DFT results

formula & system & theory & remark & energy relative to 0.75 rock-salt MgO + 0.25 rock-salt BaO [meV per formula unit] \\
\hline
rock-salt MgO with 4 Ba for Mg in 16 formula units & one quasi-random cell, stress-free & DFT (PBEsol) & not checked against measurements; the rock-salt cell is probably only metastable; the rock-salt cell is partly reconstructed & 489.6 \\